compound & space group & method & volume per atom [Å3/atom] \\
\hline
ordered InSe$_{0.25}$S$_{0.75}$ & P1, #1 & r²SCAN+D3(BJ) & 24.6 \\
InLiNbRh & F$\bar{4}$3m, #216 & hybrid DFT (HSE06) & 15.5 \\
Ag$_4$CuIrNi$_6$ & Imm2, #44 & PET-OMat-S (machine-learned potential) & 13.4 \\
Fe3Co3Pt2Ni2 & P4mm & DFT (PBEsol) & 11.7 \\